First-principles data

compound, symmetry, case, theory, result
α-Al₂O₃, "R3̄c, #167", "Cl-Ga pair (Cl_O–Ga_Al), spin-1/2 center with charge +2 and roughly C1 symmetry", PBEsol on HSE06 geometries, integrated spin density summed over all Al sites -0.01 electrons; integrated spin density summed over all Cl sites 0.01 electrons; integrated spin density summed over all Ga sites 0.00 electrons; integrated spin density summed over all O sites 1.00 electrons
w-AlN, -, "Hf-Hf pair (Hf_Al–Hf_Al), net charge +1, electron spin 1/2, roughly Cs local symmetry", r2SCAN on HSE06 geometries, integrated spin density summed over all Al sites 0.15 electrons; integrated spin density summed over all Hf sites 0.54 electrons; integrated spin density summed over all N sites 0.32 electrons